Computed values

Within DFT-PBEsol, the band of the bend of OH bonded to Si (mixed with the motion of the slab's own bonds; antisymmetric Si-O stretch of OH bonded to Si; the 2nd highest in wavenumber of 4 such; 2 modes per cell) on a-SiO2 with 4.1 surface OH sites per nm² (1.5 nm² surface cell) (remark: not checked against measurements; one small patch, and a learned potential made the glass; rough, from few k-points) is found to have an in-plane infrared intensity I_x + I_y per cell of 37 km/mol.
Within rev-vdW-DF2, the band of the antisymmetric Hf-Cl stretch of Cl bonded to Hf (2 modes per cell) at the reacting site after the step Si-H* + HfCl4 → Si-HfCl3* + HCl on H-saturated Si(100)-2×1 (two H per dimer, one on each Si) (1.2 nm² surface cell) (remark: not checked against measurements; the product may have lower forms) is found to have an IR intensity per cell from the dynamic dipole normal to the surface of 0.7 km/mol.
The band of the scissor of NH2 bonded to N (mixed with the wag of NH2 bonded to N; one mode per cell) at the reacting site after the step N-MoF5* + N2H4 → N-MoF4(NHNH2)* + HF (earlier: MoF6 binds at N-H and loses F as HF; one surface proton had also moved) on β-Si3N4(0001) with 6.0 NH2/nm² and 6.0 NH/nm² (1.5 nm² surface cell) was studied in DFT-PBEsol (remark: not checked against measurements; the product may have lower forms; rough, from few k-points), where its in-plane infrared intensity I_x + I_y per cell equals 6.3 km/mol.